Computed values

crystal & symmetry & case & method & remark & result \\
\hline
Cr3Si-type Mo$_{3}$Si & - & - & DFT-r2SCAN & - & D(E) averaged from about 0.4 eV below to about 0.4 eV above E$_{F}$ 0.462 states/eV per atom \\
Mo4Co2CuNi & Pmm2 & 2 + 2 superlattice & DFT-r2SCAN & - & D(E) averaged from about 0.4 eV below to about 0.4 eV above E$_{F}$ 0.787 states/eV per atom \\
B$_{2}$CrV & Amm2 & 3/3 superlattice & DFT-r2SCAN & - & D(E) averaged from about 0.4 eV below to about 0.4 eV above E$_{F}$ 0.499 states/eV per atom \\
ordered LaZr$_{0.5}$Ti$_{0.5}$Ge & P$\bar{4}$m2 & - & rSCAN & - & D(E) averaged from about 0.4 eV below to about 0.4 eV above E$_{F}$ 1.183 states/eV per atom \\
Cr$_{3}$Ge & P6$_{3}$/mmc & - & SCAN & - & D(E) averaged from about 0.4 eV below to about 0.4 eV above E$_{F}$ 0.879 states/eV per atom \\
Ga$_{2}$La$_{2}$N$_{2}$PdPt & P$\bar{4}$m2 & 1/1 superlattice & SCAN & - & D(E) averaged from about 0.4 eV below to about 0.4 eV above E$_{F}$ 0.301 states/eV per atom \\
FeCoNi2 & P4/mmm & - & DFT-PBEsol & - & D(E) averaged from about 0.4 eV below to about 0.4 eV above E$_{F}$ 0.841 states/eV per atom; spin polarization ratio near the Fermi energy -44.44 %; maximum local spin moment 2.697 μ_B \\
AuIn$_{3}$Pt & P2/c & 2/2 superlattice & DFT-PBEsol & - & D(E) averaged from about 0.4 eV below to about 0.4 eV above E$_{F}$ 0.312 states/eV per atom \\
PdSc & Pm$\bar{3}$m & - & DFT-r2SCAN & - & D(E) averaged from about 0.4 eV below to about 0.4 eV above E$_{F}$ 0.610 states/eV per atom \\
ordered ZrMo$_{0.5}$W$_{0.5}$Se$_{4}$ & Pm & 2/2 superlattice & r²SCAN+D3(BJ) & - & D(E) averaged from about 0.4 eV below to about 0.4 eV above E$_{F}$ 0.498 states/eV per atom \\
AsBiGe$_{2}$P$_{2}$Sn$_{2}$Zn$_{2}$ & P1 & 1/1 superlattice & rSCAN & - & D(E) averaged from about 0.4 eV below to about 0.4 eV above E$_{F}$ 0.117 states/eV per atom \\
AlIrTa$_{3}$Zr$_{3}$ & R3 & 1/1 superlattice & HSE03 & - & D(E) averaged from about 0.4 eV below to about 0.4 eV above E$_{F}$ 0.539 states/eV per atom \\
Ni & Fm$\bar{3}$m & - & GW (G₀W₀@PBEsol) & - & D(E) averaged from about 0.4 eV below to about 0.4 eV above E$_{F}$ 1.535 states/eV per atom; spin polarization ratio near the Fermi energy -69.70 % \\
Au$_{2}$InSn & P$\bar{6}$m2 & 3/3 superlattice & DFT-PBEsol & - & D(E) averaged from about 0.4 eV below to about 0.4 eV above E$_{F}$ 0.358 states/eV per atom; VRH Poisson's ratio 0.377; v$_{L}$ (polycrystal) 3.232 km/s; isotropic aggregate V$_{S}$ 1.436 km/s; Debye temperature (elastic) 171.8 K \\
TaNb3Ni4 & I4mm & - & r²SCAN+rVV10 & - & D(E) averaged from about 0.4 eV below to about 0.4 eV above E$_{F}$ 0.611 states/eV per atom \\
AuCuNiSr & Pc & 2/2 superlattice & DFT-r2SCAN & doubtful: the average over energy may be far from the value at the Fermi level itself, and can even change the other way & D(E) averaged from about 0.4 eV below to about 0.4 eV above E$_{F}$ 0.534 states/eV per atom \\
Hf$_{2}$NZr & Cmmm & - & HISS & - & D(E) averaged from about 0.4 eV below to about 0.4 eV above E$_{F}$ 0.342 states/eV per atom \\
Cu$_{2}$InSn & P$\bar{6}$m2 & 1/1 superlattice & PBEsol+SOC & - & D(E) averaged from about 0.4 eV below to about 0.4 eV above E$_{F}$ 0.348 states/eV per atom \\
MgCoPtIn & P4/mmm & 1 + 1 superlattice & DFT-PBEsol & - & D(E) averaged from about 0.4 eV below to about 0.4 eV above E$_{F}$ 0.720 states/eV per atom \\
Mg2TiVIr2Zn2 & Pmn21 & 2 + 2 superlattice & DFT (LDA) & - & D(E) averaged from about 0.4 eV below to about 0.4 eV above E$_{F}$ 0.602 states/eV per atom; Voigt–Reuss–Hill shear modulus 51.31 GPa; aggregate Young's modulus Y (VRH) 139.7 GPa; VRH Poisson's ratio 0.361; v$_{L}$ (polycrystal) 4.911 km/s; isotropic aggregate V$_{S}$ 2.290 km/s \\
Ta8MnFeP2 & P4/m & 2 + 2 superlattice & DFT-PBEsol & - & D(E) averaged from about 0.4 eV below to about 0.4 eV above E$_{F}$ 0.885 states/eV per atom; spin polarization ratio near the Fermi energy -3.05 %; maximum local spin moment 0.585 μ_B \\
IrTa & P4/mmm & - & DFT-r2SCAN & - & D(E) averaged from about 0.4 eV below to about 0.4 eV above E$_{F}$ 0.709 states/eV per atom \\
Co$_{8}$PtRh & P4/m & 1/1 superlattice & SOGGA & - & D(E) averaged from about 0.4 eV below to about 0.4 eV above E$_{F}$ 1.222 states/eV per atom; spin polarization ratio near the Fermi energy -47.59 %; maximum local spin moment 1.707 μ_B \\
CdCo$_{2}$Nd & Pmma & - & DFT-r2SCAN & doubtful & D(E) averaged from about 0.4 eV below to about 0.4 eV above E$_{F}$ 1.035 states/eV per atom \\
AuCuHgLa & C2/m & 2/2 superlattice & vdW-DF3-opt2 & - & D(E) averaged from about 0.4 eV below to about 0.4 eV above E$_{F}$ 0.566 states/eV per atom \\
Al$_{2}$Mg$_{4}$NiPd & P$\bar{3}$m1 & 2/2 superlattice & r²SCAN-L & doubtful: the k-mesh, or the interpolation on it, may be too coarse & D(E) averaged from about 0.4 eV below to about 0.4 eV above E$_{F}$ 0.336 states/eV per atom \\
Sc2SbS & R-3m & - & DFT (LDA) & - & D(E) averaged from about 0.4 eV below to about 0.4 eV above E$_{F}$ 0.475 states/eV per atom \\
FMoSeTe & P2/m & 1/1 superlattice & DFT-r2SCAN & doubtful: the cells may differ in a second way, such as a distortion that only some of them made, so their differences needn't come from the stated change & D(E) averaged from about 0.4 eV below to about 0.4 eV above E$_{F}$ 0.406 states/eV per atom \\
La2AgAuIn6 & P4mm & 2 + 2 superlattice & DFT-r2SCAN & doubtful: differences from other cells or methods may come from unequal k-meshes, smearings or other settings & D(E) averaged from about 0.4 eV below to about 0.4 eV above E$_{F}$ 0.327 states/eV per atom \\
Ti4CrWAl2Ga2 & P2/m & 2 + 2 superlattice & BLYP & - & D(E) averaged from about 0.4 eV below to about 0.4 eV above E$_{F}$ 0.710 states/eV per atom; spin polarization ratio near the Fermi energy -15.32 %; maximum local spin moment 2.664 μ_B \\
ScZrP2 & R-3m & - & DFT-HSE06 & - & D(E) averaged from about 0.4 eV below to about 0.4 eV above E$_{F}$ 0.305 states/eV per atom \\
Sr$_2$Mg$_4$CuAu & C2/m & superlattice, 2/2 stacking & vdW-DF-cx & - & D(E) averaged from about 0.4 eV below to about 0.4 eV above E$_{F}$ 0.570 states/eV per atom \\